Computed values

crystal; method; result
AlAs/GaAs0.8125P0.1875 on GaAs(001); HSE06+SOC; "electron barrier from the first layer into the second 0.0130 eV; hole barrier from the first layer into the second -0.525 eV; calculated first layer's gap 1.97 eV; calculated second layer's gap 1.46 eV"
In0.8125Ga0.1875As/In0.25Al0.1875Ga0.5625As0.5Sb0.5 on InP(001); HSE06+SOC; "electron barrier from the first layer into the second 0.690 eV; hole barrier from the first layer into the second -0.302 eV; calculated first layer's gap 0.421 eV; calculated second layer's gap 0.810 eV"
GaAsP (P fraction 0.0625)/GaAsP (P fraction 0.125) heterojunction on AlP0.75Sb0.25(001); HSE06+SOC; "electron barrier from the first layer into the second 0.0325 eV; hole barrier from the first layer into the second 0.0139 eV; calculated first layer's gap 1.38 eV; calculated second layer's gap 1.43 eV"
SiSn (Sn fraction 0.09375)/SiGe (Ge fraction 0.46875) heterojunction on Si(001); HSE06+SOC; "electron barrier from the first layer into the second 0.198 eV; hole barrier from the first layer into the second -0.0914 eV; calculated first layer's gap 0.693 eV; calculated second layer's gap 0.799 eV"
AlGaSb (Al fraction 0.5625)/GaAsSb (Sb fraction 0.8125) heterojunction on Al0.5625Ga0.4375Sb(001); HSE06+SOC; "electron barrier from the first layer into the second -0.676 eV; hole barrier from the first layer into the second -0.262 eV; calculated first layer's gap 1.24 eV; calculated second layer's gap 0.302 eV"
AlGaAs (Al fraction 0.5625)/AlGaAs (Al fraction 0.625) heterojunction on GaAs(001); HSE06+SOC; "electron barrier from the first layer into the second -0.0360 eV; hole barrier from the first layer into the second 0.0346 eV; calculated first layer's gap 1.96 eV; calculated second layer's gap 1.95 eV"
β-(Al0.625Ga0.375)2O3/β-(Al0.125Ga0.875)2O3 heterojunction on β-(Al0.125Ga0.875)2O3(−201); a dielectric-dependent hybrid+SOC; "electron barrier from the first layer into the second -0.874 eV; calculated first layer's gap 6.44 eV; calculated second layer's gap 5.31 eV"
Al0.4375Ga0.5625As0.1875Sb0.8125/GaAsSb (Sb fraction 0.625) heterojunction on GaAs0.375Sb0.625(001); HSE06+SOC; "electron barrier from the first layer into the second -0.515 eV; hole barrier from the first layer into the second -0.0263 eV; calculated first layer's gap 1.16 eV; calculated second layer's gap 0.616 eV"